| Compound | Symmetry | Method | Enthalpy of formation [eV atom⁻¹] | lab value |
|---|---|---|---|---|
| germanium(IV) oxide | P6422, no. 181 | vdW-DF-cx | -1.50 | GeO2 (phase not stated): formation enthalpy = -558 kJ/mol (298 K) |